gas-phase reaction [Mg(SiMe3)2]2 → 2 Mg(SiMe3)2 by a collision-limit estimate on ωB97M(2)//PBE0-D3(BJ) (remark: not checked against measurements) => upper limit of log10 k∞ (k∞ in s⁻¹) at 200 °C 12.3
Si(100)-(2×1), with one NH2 and one H on each dimer, and every NH2 on the same side of the row, band of the Si-N stretch of NH bonded to Hf and Si (one mode per cell) at the reacting site after the step N-H* + HfCl4 → N-HfCl3* + HCl, 1.2 nm² cell by r2SCAN+rVV10 (remark: the product may have lower forms) => vibrational frequency in the harmonic approximation 835 cm^-1
NaTl (sodium thallide) (P6_3/mmc), r²SCAN geometry by GGA-PBEsol => specific Sharvin conductance, (0001) plane 0.0661 ×10¹⁵ S/m², specific Sharvin conductance, (10-10) plane 0.233 ×10¹⁵ S/m², specific Sharvin conductance, (11-20) plane 0.243 ×10¹⁵ S/m², specific Sharvin conductance, (10-11) plane 0.217 ×10¹⁵ S/m²
Hf0.5Zr0.5O2 in the polar orthorhombic Pca2_1 structure with Y replacing 12.5% and Ti replacing 6.25% of the cations, charge-balanced by vacancies on 3.12% of the O sites, relaxed lattice parameters and positions (zero stress), one Hf13Zr13Y4Ti2O62 SQS, no configurational averaging by r2SCAN+rVV10 => orientationally averaged static dielectric constant, clamped cell 24.7, static relative permittivity ε_r along the long axis a at constant strain 21.3, ε_b at fixed strain (static) 25.2, static k value along the polar c axis at fixed strain 27.5
zinc blende boron monophosphide, phosphorus vacancies, [defect] = 1×10²⁰ cm⁻³, q = +1, ignoring scattering from mobile carriers by HSE06 (partly with r2SCAN force constants) + T-matrix and Boltzmann transport (remark: the same calculation in r2SCAN missed its lab check on dopants that give free carriers; from a small supercell, whose images affect the defect strongly; a lower structure may have been missed; this charge state may not be the stable one) => lattice thermal conductivity κ_L at 200 K 236 W/m-K, lattice thermal conductivity κ_L at 400 K 118 W/m-K, lattice thermal conductivity κ_L at 600 K 87.4 W/m-K
β-Si3N4(0001) termination carrying 6.0 NH2 + 6.0 NH per nm², adsorbed product of the step N-H* + SiMe2(NMe2)2 → N-SiMe2(NMe2)* + HNMe2, areal coverage of 0.67 per square nanometer by r2SCAN on r2SCAN+rVV10 geometries (remark: the product may have lower forms) => vacuum-level shift upon adsorption (vs. the adsorbate-free surface) 0.09 eV
In-Zn-O in the amorphous phase (In:Zn at. ratio 2:1), O atom (bonded to 3 In and 1 Zn; 3.26 Å from the defect) at an O vacancy (charge +2; the missing O was bonded to 3 In; nearest metals In at 2.2 Å, In at 2.4 Å, In at 2.6 Å, In at 3.2 Å and Zn at 3.3 Å) by LAK on r2SCAN geometries (remark: such values missed their lab check; a learned potential made the glass; the sign means little, as η is near 1) => ¹⁷O quadrupole coupling C_Q (eQV_zz/h) -1.59 MHz
Ru(0001), with a quarter layer of O in hcp hollows (2×2), surface Ru atom (bonded to O and 9 Ru, and to N of the adsorbate; 1.1 Å below the adsorbate-free surface's top heavy atom; one of 2 alike) beside the adsorbed product of the step N2H4 → NHNH2* + H* (N2H4 dissociates at a bond to H), coverage 0.99 per nm² by r2SCAN+rVV10 (remark: the product may have lower forms) => length of the Ru–O bond 2.05 Å, d_min(Ru–Ru) 2.57 Å, longest Ru–Ru bond length 2.87 Å, Ru–N(ads) bond length 2.08 Å
polar o-HfO2 co-doped with cation-site V (12.5%) and anion-site N (6.25%), unstressed, one Hf28V4O60N4 SQS, uniform polarization inversion, polar → tetragonal → reversed polar by HSE06 on r2SCAN+rVV10 geometries (remark: the tetragonal structure is distorted) => calculated bandgap (at the transition state) 3.34 eV
Mo (110), bare, RuO4 adsorbed, simulation cell cross-section 1.12 nm² by r2SCAN+rVV10 => non-dissociative adsorption energy (negative if bound) -8.91 eV
the aqueous reaction H3PO4 + In(OH)2(NH2)(H2O) → NH3 + P(O)(OH)2(OIn(OH)2(H2O)), undissociated molecules at 1 mol/L in pure water, no explicit solvent by LC-ωPBE-D3(BJ)/SMD//B3LYP-D4 (remark: checked against only a few measurements) => reaction Gibbs energy Δ_rG at 25 °C -6.4 kJ/mol
N(CH3)2* dissociation to CH3NCH2* + H* at the (110) surface of tungsten by RPBE//rev-vdW-DF2 => activation barrier relative to the adsorbed reactant 0.54 eV